When Sn4AuCu3Sr2 [P-4m2] is calculated with DFT-r2SCAN, the electric field gradient (EFG) Vzz at strontium nuclei is 1.49 ×10²¹ V/m², the electric field gradient asymmetry η at the strontium nucleus is 0.00, the magnitude of e²qQ/h at the Sr site is 11.0 MHz and the position of the highest-frequency peak in the strontium NQR spectrum is 1.83 MHz. We ran DFT-r2SCAN on Rh3ScB2 [P6/mmm] and found that its electric field gradient (EFG) Vzz at boron nuclei is 0.03 ×10²¹ V/m². We ran DFT-r2SCAN on InPt7Sb2 [I4/mmm] and found that its electric field gradient (EFG) Vzz at indium nuclei is -0.45 ×10²¹ V/m², its electric field gradient asymmetry η at the indium nucleus is 0.00, its magnitude of e²qQ/h at the In site is 8.39 MHz, its position of the highest-frequency peak in the indium NQR spectrum is 1.40 MHz, its electric field gradient (EFG) Vzz at antimony nuclei is -3.85 ×10²¹ V/m² and its electric field gradient asymmetry η at the antimony nucleus is 0.00. We ran DFT-r2SCAN on RuCo3La2Si4 [P-4m2] and found that its electric field gradient (EFG) Vzz at lanthanum nuclei is -10.4 ×10²¹ V/m², its electric field gradient asymmetry η at the lanthanum nucleus is 0.18, its magnitude of e²qQ/h at the La site is 52.0 MHz, its position of the highest-frequency peak in the lanthanum NQR spectrum is 11.1 MHz, its electric field gradient (EFG) Vzz at ruthenium nuclei is 2.10 ×10²¹ V/m² and its electric field gradient asymmetry η at the ruthenium nucleus is 0.00. When Na3NiCO7P [P21/m] is calculated with r2SCAN+U, the electric field gradient (EFG) Vzz at phosphorus nuclei is -0.21 ×10²¹ V/m² and the electric field gradient asymmetry η at the phosphorus nucleus is 0.93. When In2Ni3Mg [P6/mmm] is calculated with DFT-r2SCAN, the electric field gradient (EFG) Vzz at magnesium nuclei is 3.32 ×10²¹ V/m², the electric field gradient asymmetry η at the magnesium nucleus is 0.00, the magnitude of e²qQ/h at the Mg site is 16.0 MHz, the position of the highest-frequency peak in the magnesium NQR spectrum is 4.80 MHz, the electric field gradient (EFG) Vzz at nickel nuclei is -2.67 ×10²¹ V/m² and the electric field gradient asymmetry η at the nickel nucleus is 0.52. When AgLaBaTe2S [Cmcm] is calculated with r2SCAN+rVV10, the electric field gradient (EFG) Vzz at sulfur nuclei is 5.91 ×10²¹ V/m², the electric field gradient asymmetry η at the sulfur nucleus is 0.74, the magnitude of e²qQ/h at the S site is 9.91 MHz and the position of the highest-frequency peak in the sulfur NQR spectrum is 5.38 MHz. When Al4CuRh3 [Pmmm] is calculated with DFT-r2SCAN, the electric field gradient (EFG) Vzz at copper nuclei is -0.56 ×10²¹ V/m², the electric field gradient asymmetry η at the copper nucleus is 0.59, the magnitude of e²qQ/h at the Cu site is 2.95 MHz and the position of the highest-frequency peak in the copper NQR spectrum is 1.56 MHz. We ran DFT-r2SCAN on CsC6 [P63/mmc] and found that its electric field gradient (EFG) Vzz at cesium nuclei is -19.7 ×10²¹ V/m², its electric field gradient asymmetry η at the cesium nucleus is 0.00, its magnitude of e²qQ/h at the Cs site is 1.63 MHz, its position of the highest-frequency peak in the cesium NQR spectrum is 0.350 MHz, its electric field gradient (EFG) Vzz at carbon nuclei is 1.40 ×10²¹ V/m² and its electric field gradient asymmetry η at the carbon nucleus is 0.00. When Zr3MgC [Cmcm] is calculated with DFT-r2SCAN, the electric field gradient (EFG) Vzz at magnesium nuclei is 1.43 ×10²¹ V/m², the electric field gradient asymmetry η at the magnesium nucleus is 0.10, the magnitude of e²qQ/h at the Mg site is 6.89 MHz, the position of the highest-frequency peak in the magnesium NQR spectrum is 2.06 MHz, the electric field gradient (EFG) Vzz at carbon nuclei is 0.44 ×10²¹ V/m² and the electric field gradient asymmetry η at the carbon nucleus is 0.33. When C8H24MnN2Se10Sn4 [I-4] is calculated with r2SCAN+rVV10, the electric field gradient (EFG) Vzz at manganese nuclei is 3.72 ×10²¹ V/m², the electric field gradient asymmetry η at the manganese nucleus is 0.00, the magnitude of e²qQ/h at the Mn site is 29.7 MHz, the position of the highest-frequency peak in the manganese NQR spectrum is 8.90 MHz, the electric field gradient (EFG) Vzz at tin nuclei is -7.24 ×10²¹ V/m² and the electric field gradient asymmetry η at the tin nucleus is 0.31. When Ni4YB2 [P42/mnm] is calculated with DFT-r2SCAN, the electric field gradient (EFG) Vzz at yttrium nuclei is -4.03 ×10²¹ V/m², the electric field gradient asymmetry η at the yttrium nucleus is 0.19, the electric field gradient (EFG) Vzz at nickel nuclei is -1.65 ×10²¹ V/m², the electric field gradient asymmetry η at the nickel nucleus is 0.17, the magnitude of e²qQ/h at the Ni site is 6.47 MHz and the position of the highest-frequency peak in the nickel NQR spectrum is 3.25 MHz. When Ba4Cu3Ga [Pmm2] is calculated with DFT-r2SCAN, the electric field gradient (EFG) Vzz at gallium nuclei is 4.36 ×10²¹ V/m², the electric field gradient asymmetry η at the gallium nucleus is 0.91, the magnitude of e²qQ/h at the Ga site is 18.0 MHz and the position of the highest-frequency peak in the gallium NQR spectrum is 10.2 MHz. When C14H14ClN3O [P-1] is calculated with r2SCAN+rVV10, the electric field gradient (EFG) Vzz at oxygen nuclei is 14.5 ×10²¹ V/m², the electric field gradient asymmetry η at the oxygen nucleus is 0.68, the magnitude of e²qQ/h at the O site is 8.98 MHz, the position of the highest-frequency peak in the oxygen NQR spectrum is 2.50 MHz, the electric field gradient (EFG) Vzz at chlorine nuclei is -4.09 ×10²¹ V/m² and the electric field gradient asymmetry η at the chlorine nucleus is 0.68. When Zn2Pd9Sc [P4/mmm] is calculated with DFT-r2SCAN, the electric field gradient (EFG) Vzz at scandium nuclei is -0.36 ×10²¹ V/m², the electric field gradient asymmetry η at the scandium nucleus is 0.00, the magnitude of e²qQ/h at the Sc site is 1.90 MHz, the position of the highest-frequency peak in the scandium NQR spectrum is 0.406 MHz and the electric field gradient (EFG) Vzz at zinc nuclei is 0.02 ×10²¹ V/m². When AlCu2F6 [Pnnm] is calculated with r2SCAN+U, the electric field gradient (EFG) Vzz at copper nuclei is -11.5 ×10²¹ V/m², the electric field gradient asymmetry η at the copper nucleus is 0.04, the magnitude of e²qQ/h at the Cu site is 61.1 MHz, the position of the highest-frequency peak in the copper NQR spectrum is 30.6 MHz, the electric field gradient (EFG) Vzz at aluminum nuclei is 0.46 ×10²¹ V/m² and the electric field gradient asymmetry η at the aluminum nucleus is 0.12. When TcRb2I4Br2 [I4/mmm] is calculated with r2SCAN+rVV10, the electric field gradient (EFG) Vzz at bromine nuclei is 31.0 ×10²¹ V/m², the electric field gradient asymmetry η at the bromine nucleus is 0.00, the magnitude of e²qQ/h at the Br site is 232 MHz and the position of the highest-frequency peak in the bromine NQR spectrum is 116 MHz. We ran DFT-r2SCAN on Fr2MnFe(CN)6 [Fm-3m] and found that its electric field gradient (EFG) Vzz at francium nuclei is 0.00 ×10²¹ V/m², its electric field gradient (EFG) Vzz at manganese nuclei is 0.00 ×10²¹ V/m², its electric field gradient (EFG) Vzz at iron nuclei is 0.00 ×10²¹ V/m², its electric field gradient (EFG) Vzz at carbon nuclei is -6.20 ×10²¹ V/m², its electric field gradient asymmetry η at the carbon nucleus is 0.00 and its electric field gradient (EFG) Vzz at nitrogen nuclei is -5.72 ×10²¹ V/m². We ran r2SCAN+rVV10 on TlNa5Se4 [P21/m] and found that its electric field gradient (EFG) Vzz at thallium nuclei is -4.34 ×10²¹ V/m² and its electric field gradient asymmetry η at the thallium nucleus is 0.58. When Ba2(HF2)(PF6)F2 [P-1] is calculated with DFT-r2SCAN, the electric field gradient (EFG) Vzz at barium nuclei is -9.36 ×10²¹ V/m², the electric field gradient asymmetry η at the barium nucleus is 0.38, the magnitude of e²qQ/h at the Ba site is 53.4 MHz, the position of the highest-frequency peak in the barium NQR spectrum is 27.3 MHz, the electric field gradient (EFG) Vzz at phosphorus nuclei is 0.53 ×10²¹ V/m² and the electric field gradient asymmetry η at the phosphorus nucleus is 0.42. We ran DFT-r2SCAN on GaAuMgCa [Amm2] and found that its electric field gradient (EFG) Vzz at magnesium nuclei is -1.28 ×10²¹ V/m², its electric field gradient asymmetry η at the magnesium nucleus is 0.72, its magnitude of e²qQ/h at the Mg site is 6.17 MHz, its position of the highest-frequency peak in the magnesium NQR spectrum is 1.71 MHz, its electric field gradient (EFG) Vzz at gallium nuclei is -2.90 ×10²¹ V/m² and its electric field gradient asymmetry η at the gallium nucleus is 0.70. When Zr5InS8 [C2/m] is calculated with DFT-r2SCAN, the electric field gradient (EFG) Vzz at indium nuclei is -5.86 ×10²¹ V/m², the electric field gradient asymmetry η at the indium nucleus is 0.41, the magnitude of e²qQ/h at the In site is 109 MHz and the position of the highest-frequency peak in the indium NQR spectrum is 18.0 MHz. When Sc2TiSnC [P4/mmm] is calculated with DFT-r2SCAN, the electric field gradient (EFG) Vzz at scandium nuclei is -9.79 ×10²¹ V/m², the electric field gradient asymmetry η at the scandium nucleus is 0.10, the magnitude of e²qQ/h at the Sc site is 52.1 MHz, the position of the highest-frequency peak in the scandium NQR spectrum is 11.1 MHz, the electric field gradient (EFG) Vzz at titanium nuclei is -13.0 ×10²¹ V/m² and the electric field gradient asymmetry η at the titanium nucleus is 0.00. When Pt3Eu2Si5 [Ibam] is calculated with DFT-r2SCAN, the electric field gradient (EFG) Vzz at europium nuclei is 5.83 ×10²¹ V/m², the electric field gradient asymmetry η at the europium nucleus is 0.96, the magnitude of e²qQ/h at the Eu site is 127 MHz and the position of the highest-frequency peak in the europium NQR spectrum is 33.9 MHz.